| Crystal | Space group | Method | Energy separation ΔE to the next valence band [eV] |
|---|---|---|---|
| Pb4ScTa3O13 | R3m | r2SCAN meta-GGA | 0.00 |
| Nd₃S₂Cl₅ | P2₁/c, no. 14 | r2SCAN+rVV10 | 0.00 |
| NH₄CdCl₃ | Pnma, no. 62 | r2SCAN+rVV10 | 0.00 |
| Pm3MgAlS7 | P63 | r2SCAN meta-GGA | 0.00 |
| Li₂Cr₂O₇·2H₂O | C2/c, no. 15 | r2SCAN meta-GGA | 0.00 |
| Ag₂CuAsS₄ | I4̄, no. 82 | r2SCAN meta-GGA | 0.00 |
| Na₂LaYS₄ | P2/m, no. 10 | r2SCAN meta-GGA | 0.00 |
| NaBeAsO₄ | I4̄, no. 82 | r2SCAN meta-GGA | 0.00 |
| BaAuScS₃ | P2₁/m, no. 11 | r2SCAN meta-GGA | 0.68 |
| Ca6Pb2NCl | Fm-3m | r2SCAN+rVV10 | 0.00 |
| Ba(N₃)₂ | P2₁/m, no. 11 | r2SCAN meta-GGA | 0.03 |
| K2Mg3Br8 | C2/m | r2SCAN+rVV10 | 0.00 |